Simulation summary

CeMoO4Cl (Pc) by r²SCAN+U → n(Ce 5d) per atom summed over filled states 1.1, Ce 5d-band center vs. VBM (occupied states) -4.65 eV, n(Ce 4f) per atom summed over filled states 1.2, Ce 4f-band center vs. VBM (occupied states) -0.27 eV, n(Mo 4d) per atom summed over filled states 3.3, Mo 4d-band center vs. VBM (occupied states) -6.13 eV
BaV(SO$_4$)$_2$ (R$\bar{3}$) by r²SCAN+U → n(Ba 5p) per atom summed over filled states 6.0, Ba 5p-band center vs. VBM (occupied states) -13.29 eV, n(V 3d) per atom summed over filled states 3.4, V 3d-band center vs. VBM (occupied states) -0.70 eV, n(S 3p) per atom summed over filled states 1.2, S 3p-band center vs. VBM (occupied states) -9.07 eV
Zr$_{12}$IrIn$_3$ (P4/mmm) by DFT-r2SCAN → n(Zr 4d) per atom summed over filled states 3.1, occupied Zr 4d band centre relative to E$_F$ -1.51 eV, n(Ir 5d) per atom summed over filled states 7.9, occupied Ir 5d band centre relative to E$_F$ -3.05 eV, n(In 5s) per atom summed over filled states 1.1, occupied In 5s band centre relative to E$_F$ -6.22 eV
Sc$_2$TiGaC (P4/mmm) by DFT-r2SCAN → n(Sc 3d) per atom summed over filled states 1.8, occupied Sc 3d band centre relative to E$_F$ -2.25 eV, n(Ti 3d) per atom summed over filled states 2.7, occupied Ti 3d band centre relative to E$_F$ -1.94 eV, n(Ga 4s) per atom summed over filled states 1.3, occupied Ga 4s band centre relative to E$_F$ -6.50 eV